According to DFT-PBEsol, the (010) surface of orthorhombic ZnLa$_2$Ca [Immm] (t$_{film}$ = 10.8 Å) has a density of electronic states g(E) within roughly 0.2 eV on either side of the Fermi level of 1.225 states/eV per atom.
According to BEEF-vdW, the (0001) surface of rhombohedral Co$_3$Ti [R$\bar{3}$m] (t$_{film}$ = 18.4 Å) (remark: doubtful) has a density of electronic states g(E) within roughly 0.2 eV on either side of the Fermi level of 1.195 states/eV per atom, a degree of spin polarisation around E$_F$ of -70.29 % and a largest local spin magnetic moment μ$_{spin}$ of 1.329 μ_B.
At the DFT-PBEsol level, the (111) surface of cubic cobalt metal (Co) [Fm$\bar{3}$m] (t$_{film}$ = 18.0 Å) shows a density of electronic states g(E) within roughly 0.2 eV on either side of the Fermi level of 1.077 states/eV per atom, a degree of spin polarisation around E$_F$ of -71.62 %, a largest local spin magnetic moment μ$_{spin}$ of 1.686 μ_B and an orbital part of the moment on the most strongly magnetic element of 0.070 μ_B.
According to DFT-r2SCAN, the (10$\bar{1}$0) surface of trigonal SnInPt$_4$Ba$_2$ [P$\bar{3}$m1] (t$_{film}$ = 4.0 Å) has a density of electronic states g(E) within roughly 0.2 eV on either side of the Fermi level of 0.518 states/eV per atom.
According to r2SCAN+SOC, the (001) surface of orthorhombic TiHf$_4$C$_2$N$_3$ [Immm] (t$_{film}$ = 7.9 Å) has a density of electronic states g(E) within roughly 0.2 eV on either side of the Fermi level of 0.363 states/eV per atom.
At the DFT-PBEsol level, Y5Bi4S [I4/m] shows a density of electronic states g(E) within roughly 0.2 eV on either side of the Fermi level of 0.261 states/eV per atom, a Voigt–Reuss–Hill shear modulus of 36.79 GPa, a VRH-averaged elastic modulus E of 92.71 GPa, an elastic constant C$_{11}$ of 143.2 GPa, an elastic constant C$_{12}$ of 37.05 GPa and an elastic constant C$_{13}$ of 16.20 GPa.
At the SG4 level, trigonal AlK$_2$F$_6$ [P$\bar{3}$m1] (remark: doubtful: a missing or small moment may come from starting with too little spin, or none) shows a density of electronic states g(E) within roughly 0.2 eV on either side of the Fermi level of 1.438 states/eV per atom.
At the HSE12s level, hexagonal AlTi$_2$ [P6$_3$/mmc] shows a density of electronic states g(E) within roughly 0.2 eV on either side of the Fermi level of 0.781 states/eV per atom.
According to DFT-HSE06, the (100) surface of tetragonal BiAu$_2$Pd$_2$ [P4/mbm] (t$_{film}$ = 14.5 Å) has a density of electronic states g(E) within roughly 0.2 eV on either side of the Fermi level of 0.311 states/eV per atom.
According to DFT-PBEsol, the (100) surface of tetragonal NiMgSi [P4/nmm] (t$_{film}$ = 3.8 Å) has a density of electronic states g(E) within roughly 0.2 eV on either side of the Fermi level of 0.637 states/eV per atom.
At the DFT-HSE06 level, orthorhombic MoNb$_2$Ge$_6$ [C222] shows a density of electronic states g(E) within roughly 0.2 eV on either side of the Fermi level of 0.225 states/eV per atom.
At the HISS level, the (110) surface of La5YAg4 [P4/mmm] (10.6 Å film) shows a density of electronic states g(E) within roughly 0.2 eV on either side of the Fermi level of 0.888 states/eV per atom.
At the r2SCAN+D3(BJ)-ATM level, the (010) surface of RuAgO4 [P-1] (4.8 Å film) shows a density of electronic states g(E) within roughly 0.2 eV on either side of the Fermi level of 0.214 states/eV per atom.
At the vdW-DF-C09 level, a (10$\bar{1}$0)-cut slab of AlAg$_5$ (thickness ≈ 9 Å, indexed as {11-20} in the underlying hexagonal cell, Li substituted for the outermost Ag) (remark: doubtful) shows a density of electronic states g(E) within roughly 0.2 eV on either side of the Fermi level of 0.356 states/eV per atom.
According to DFT (LDA), the (311) surface of bcc elemental tantalum (t$_{film}$ = 5.4 Å) has a density of electronic states g(E) within roughly 0.2 eV on either side of the Fermi level of 1.483 states/eV per atom.
According to DFT-r2SCAN, the (110) surface of tetragonal AlFe$_2$Si [P4/mmm] (t$_{film}$ = 7.9 Å) has a density of electronic states g(E) within roughly 0.2 eV on either side of the Fermi level of 0.534 states/eV per atom, a degree of spin polarisation around E$_F$ of -19.12 % and a largest local spin magnetic moment μ$_{spin}$ of 2.302 μ_B.
According to DFT-PBEsol, the (10-11) surface of Y4SeS2 [R-3m] (13.3 Å film) has a density of electronic states g(E) within roughly 0.2 eV on either side of the Fermi level of 0.694 states/eV per atom.
According to DFT-PBEsol, the (001) surface of MnP-type rhodium monogermanide (t$_{film}$ = 6.5 Å) has a density of electronic states g(E) within roughly 0.2 eV on either side of the Fermi level of 0.522 states/eV per atom.
According to DFT-PBEsol, the (101) surface of tetragonal ScY$_3$Mg$_2$ [P4/mmm] (t$_{film}$ = 10.4 Å) has a density of electronic states g(E) within roughly 0.2 eV on either side of the Fermi level of 1.527 states/eV per atom.
According to DFT-PBEsol, the (010) surface of orthorhombic OsPuB$_4$ [Cmmm] (t$_{film}$ = 14.1 Å) (remark: not the ground state) has a density of electronic states g(E) within roughly 0.2 eV on either side of the Fermi level of 1.048 states/eV per atom, a degree of spin polarisation around E$_F$ of 76.51 % and a largest local spin magnetic moment μ$_{spin}$ of 4.315 μ_B.
At the vdW-DF-C09 level, the (110) surface of La4Ag3Cu [P4/mmm] (13.1 Å film) (remark: doubtful) shows a density of electronic states g(E) within roughly 0.2 eV on either side of the Fermi level of 1.117 states/eV per atom.
According to HSEsol, a (110)-cut slab of InCuTiMg (t ≈ 11 Å, outermost In atoms replaced with Ga) has a density of electronic states g(E) within roughly 0.2 eV on either side of the Fermi level of 0.365 states/eV per atom, a degree of spin polarisation around E$_F$ of 8.46 % and a largest local spin magnetic moment μ$_{spin}$ of 1.048 μ_B.
At the WC level, the (10$\bar{1}$0) surface of hexagonal Cu$_3$Co$_2$Ti$_3$ [P$\bar{6}$2m] (t$_{film}$ = 11.2 Å) shows a density of electronic states g(E) within roughly 0.2 eV on either side of the Fermi level of 0.896 states/eV per atom.
At the HISS+SOC level, the (11$\bar{2}$0) surface of hexagonal CuNiLa$_2$Ge$_2$ [P$\bar{6}$m2] (t$_{film}$ = 6.2 Å) shows a density of electronic states g(E) within roughly 0.2 eV on either side of the Fermi level of 0.483 states/eV per atom.
According to DFT-PBEsol, cubic BiSnAu [F$\bar{4}$3m] (remark: doubtful) has a density of electronic states g(E) within roughly 0.2 eV on either side of the Fermi level of 0.377 states/eV per atom.
At the DFT-r2SCAN level, the (100) surface of tetragonal InPd$_2$Np$_2$ [P4/mbm] (t$_{film}$ = 3.8 Å) (remark: not the ground state; doubtful) shows a density of electronic states g(E) within roughly 0.2 eV on either side of the Fermi level of 0.758 states/eV per atom.
At the DFT-r2SCAN level, the (10$\bar{1}$0) surface of trigonal La$_2$BaSe$_3$ [P$\bar{3}$m1] (t$_{film}$ = 7.5 Å) shows a density of electronic states g(E) within roughly 0.2 eV on either side of the Fermi level of 0.917 states/eV per atom.
At the DFT-r2SCAN level, a (110)-cut slab of Mn$_2$NbTa$_3$ (thickness ≈ 9 Å, indexed as {110} in the underlying cubic cell, Ti substituted for the outermost Mn) shows a density of electronic states g(E) within roughly 0.2 eV on either side of the Fermi level of 1.086 states/eV per atom.
At the optB88-vdW level, the (100) surface of monoclinic Ga$_2$Cu$_4$Au$_5$ [C2/m] (t$_{film}$ = 8.5 Å) shows a density of electronic states g(E) within roughly 0.2 eV on either side of the Fermi level of 0.285 states/eV per atom.
At the r2SCAN+SOC level, tetragonal HfY$_4$N$_5$ [I4/m] shows a density of electronic states g(E) within roughly 0.2 eV on either side of the Fermi level of 0.136 states/eV per atom.
At the OFR2 level, the (10$\bar{1}$0) surface of hexagonal In$_3$Pd$_2$Sc$_3$ [P$\bar{6}$2m] (t$_{film}$ = 19.2 Å) shows a density of electronic states g(E) within roughly 0.2 eV on either side of the Fermi level of 0.695 states/eV per atom.
At the DFT-PBEsol level, the (10$\bar{1}$0) surface of trigonal AlCo$_4$W [P$\bar{3}$m1] (t$_{film}$ = 12.0 Å) shows a density of electronic states g(E) within roughly 0.2 eV on either side of the Fermi level of 1.333 states/eV per atom, a degree of spin polarisation around E$_F$ of -14.94 % and a largest local spin magnetic moment μ$_{spin}$ of 1.285 μ_B.